Calculated properties

## monoclinic NbTaZrPtS8 in P2/m
PBE+D3(BJ) results
density of states within about 0.4 eV of the Fermi level: 0.424 states/eV per atom

## trigonal CSi2 in P3m1
revPBE results
density of states within about 0.4 eV of the Fermi level: 0.226 states/eV per atom

## orthorhombic MoWTa2S8 in Pmm2, under biaxial strain of -3% in the (010) plane
r2SCAN+D3(BJ) results
density of states within about 0.4 eV of the Fermi level: 0.403 states/eV per atom
energy relative to the unstrained cell: 31.91 meV/atom
mean in-plane stress, positive in tension: -9.220 GPa

## hexagonal Ta5C6 in P63/mcm, using the Ta5N6 cell parameters
PBE results
remark: doubtful: the average over energy may be far from the value at the Fermi level itself, and can even change the other way
density of states within about 0.4 eV of the Fermi level: 0.350 states/eV per atom

## hexagonal W3KO9 in P6mm
PBEsol results
density of states within about 0.4 eV of the Fermi level: 0.128 states/eV per atom

## antiperovskite GaFe3C, treated as non-magnetic
LDA results
density of states within about 0.4 eV of the Fermi level: 1.339 states/eV per atom

## orthorhombic Ni5Pt in Cmmm, ferromagnetic configuration
PBEsol results
density of states within about 0.4 eV of the Fermi level: 1.563 states/eV per atom
spin polarisation near the Fermi level: -59.38 %
largest spin moment on one atom: 0.683 μB

## orthorhombic Mn4Cu4PAs3 in Amm2, under biaxial strain of -1% in the (001) plane
PBEsol results
remark: not the ground state
density of states within about 0.4 eV of the Fermi level: 0.676 states/eV per atom
spin polarisation near the Fermi level: -13.64 %
largest spin moment on one atom: 2.624 μB
energy relative to the unstrained cell: 1.556 meV/atom

## tetragonal CuPb2Tl2O6 in I4/mmm
r2SCAN results
density of states within about 0.4 eV of the Fermi level: 0.086 states/eV per atom

## monoclinic Nb2HfC3 in C2/m, 39% unlike-species pairs, C2/m ordering
r2SCAN results
density of states within about 0.4 eV of the Fermi level: 0.293 states/eV per atom

## murdochite-type MnNi6O8, ε_[110] = -1.5%, uniaxial
PBE results
remark: not the ground state
density of states within about 0.4 eV of the Fermi level: 0.487 states/eV per atom
spin polarisation near the Fermi level: -13.23 %
largest spin moment on one atom: 2.733 μB
energy relative to the unstrained cell: 1.023 meV/atom
uniaxial stress, positive in tension: -2.055 GPa

## sigma-phase AlTa2, at p = 2.5 GPa
PBE results
density of states within about 0.4 eV of the Fermi level: 0.626 states/eV per atom

## monoclinic Mo2Nb2Hf2C5 in Cm, under biaxial strain of -1.6% in the (001) plane
r2SCAN results
density of states within about 0.4 eV of the Fermi level: 0.331 states/eV per atom
energy relative to the unstrained cell: 9.950 meV/atom
mean in-plane stress, positive in tension: -8.183 GPa

## monoclinic SnGe in P2
PBEsol results
density of states within about 0.4 eV of the Fermi level: 0.400 states/eV per atom

## trigonal Bi2Lu2AsCl in P3m1, using the Y2Bi2AsCl cell parameters
PBE+D3(BJ) results
density of states within about 0.4 eV of the Fermi level: 0.642 states/eV per atom

## triclinic Nb4O5S5 in P-1
PBE results
remark: doubtful
density of states within about 0.4 eV of the Fermi level: 0.241 states/eV per atom

## Ba2LaCu3O7 in Pmmm, +2% biaxial strain in the (001) plane
PBEsol results
density of states within about 0.4 eV of the Fermi level: 0.478 states/eV per atom

## hexagonal WMoN2 in P-6m2, 25% unlike-species pairs, P-6m2 ordering
LAK results
density of states within about 0.4 eV of the Fermi level: 0.563 states/eV per atom

## rhombohedral Co7CuO8 in R-3m, using the LiCo7O8 cell parameters
PBE results
remark: doubtful
density of states within about 0.4 eV of the Fermi level: 1.053 states/eV per atom
spin polarisation near the Fermi level: -3.40 %

## orthorhombic NiCoTi2Si2 in Amm2
PBEsol results
density of states within about 0.4 eV of the Fermi level: 0.724 states/eV per atom

## monoclinic Sn2WZrSe4S4 in C2/m, under biaxial strain of -0.75% in the (100) plane
revPBE results
remark: doubtful: the average over energy may be far from the value at the Fermi level itself, and can even change the other way
density of states within about 0.4 eV of the Fermi level: 0.464 states/eV per atom

## orthorhombic V2TiHfO8 in Imm2
r2SCAN+D3(BJ)-ATM results
density of states within about 0.4 eV of the Fermi level: 0.255 states/eV per atom
spin polarisation near the Fermi level: 99.83 %
largest spin moment on one atom: 1.051 μB

## hexagonal Ga6Co6Mg in P6/mmm
SCAN results
density of states within about 0.4 eV of the Fermi level: 0.553 states/eV per atom
spin polarisation near the Fermi level: -40.19 %
largest spin moment on one atom: 1.512 μB

## TaW3Si8 in C2/m
PBEsol results
density of states within about 0.4 eV of the Fermi level: 0.211 states/eV per atom

## trigonal PbSiGe2 in P3m1, using the SnSiGe2 cell parameters
PBEsol results
density of states within about 0.4 eV of the Fermi level: 0.158 states/eV per atom

## orthorhombic Co5RuZrGe6 in Cmm2
PBEsol results
density of states within about 0.4 eV of the Fermi level: 0.734 states/eV per atom

## Si3C2Ge in Cm, -0.75% biaxial strain in the (001) plane
LDA results
density of states within about 0.4 eV of the Fermi level: 0.144 states/eV per atom

## trigonal Ga5SbAs6 in P3m1
r2SCAN results
density of states within about 0.4 eV of the Fermi level: 0.246 states/eV per atom

## rhombohedral Ni4CaO8 in R-3m
PBE results
remark: doubtful
density of states within about 0.4 eV of the Fermi level: 0.473 states/eV per atom
spin polarisation near the Fermi level: 38.80 %

## monoclinic Ga6SbPSe4 in C2/m
PBE+D3(BJ) results
density of states within about 0.4 eV of the Fermi level: 0.306 states/eV per atom

## trigonal LiNaGe4O6 in P-3m1
revPBE results
remark: doubtful
density of states within about 0.4 eV of the Fermi level: 0.328 states/eV per atom

## orthorhombic Cu3SmBa2O7 in Pmmm, (001)-plane biaxial strain: -3%, cell clamped out of plane
PBEsol results
density of states within about 0.4 eV of the Fermi level: 0.586 states/eV per atom
spin polarisation near the Fermi level: 58.60 %
largest spin moment on one atom: 4.853 μB
energy relative to the unstrained cell: 29.63 meV/atom
mean in-plane stress, positive in tension: -13.15 GPa